First-principles data

1. C8H4As2 in P21/c, under an applied pressure of 4 GPa: LDA theoretical band gap 0.8 eV